| compound | system | theory | remark | energy of the initial state relative to the neutral site alone and H2 in the gas [eV] | energy of the final state relative to the neutral site alone and H2 in the gas [eV] |
|---|---|---|---|---|---|
| V_O near the a-SiO<sub>2</sub>/a-InGaZnO<sub>4</sub> interface | 0.8 Å into the amorphous InGaZnO4 from interface 1, total charge 0, reaction: among the atoms of the O vacancy + H2, a step that breaks Ga-H, In-O, In-O, In-Si and O-H and forms Ga-H, In-O, In-O and Si-H | HISS | one path at one site in one model; not checked against measurements | -0.47 | -0.81 |